DFT results

We ran TPSS on Fe7Sn (I4/mmm) and found that its electronic DOS in a window of about ±0.2 eV centered on the Fermi energy is 0.729 states/eV per atom, its spin polarization near EF is -43.26 % and its largest single-site spin moment (m_max) is 2.506 Bohr magnetons.
Measurements on Ta0.6W0.4 (alloy, Im-3m) find a Young's modulus of 290 GPa (polycrystal, powder metallurgy, read from smoothed curve). When monoclinic Ta3W2 (C2/m) is calculated with DFT-PBEsol, the electronic DOS in a window of about ±0.2 eV centered on the Fermi energy is 0.815 states/eV per atom, the polycrystalline shear modulus in the Voigt-Reuss-Hill approximation is 77.93 GPa, the E_Hill is 211.8 GPa, the ν_VRH is 0.359, the longitudinal sound velocity vl (polycrystalline) is 4.423 km/s and the vt (polycrystal) is 2.076 km/s.
We ran DFT-PBEsol on cubic NiW (Pm-3m) (remark: without LO-TO splitting) and found that its ω_max(Γ) is 72 cm^-1.
We ran SevenNet-l3i5+D3(BJ) (machine-learned potential) on chalcopyrite magnesium germanium arsenide (+1.2% (100) biaxial strain) and found that its energy difference ΔE with respect to the unstrained lattice is 1.227 meV/atom and its average in-plane stress (tensile positive) is 0.655 GPa.
We ran PET-OMat-S (machine-learned potential) on Ba2IrCuO6 (Fm-3m) (remark: without LO-TO splitting) and found that its ω_max(Γ) is 591 cm^-1.
Measurements on SnO2 (rutile, P42/mnm) find an electron mass of 0.24 m_e. We ran optB88-vdW on alpha-PbO2-type stannic oxide and found that its effective mass of electrons is 0.16 m₀.
We ran DFT-r2SCAN on monoclinic In2GaAlO6 (Cm) (+1% (010) biaxial strain) and found that its mean atomic volume is 11.8 A^3/atom.
We ran HSE06+D3(BJ) on orthorhombic SeOI2 (Pmmn) and found that its calculated smallest direct gap is 1.952 eV.